{"compound": "Ti₄Pt₃NiGe₄", "space_group": "Amm2, #38", "system": "V_{Ge}⁰ center (next to 4 Pt), 24-atom cell", "method": "GGA-PBEsol", "calculated HOMO-LUMO energy gap ΔEHL [eV]": 0.000}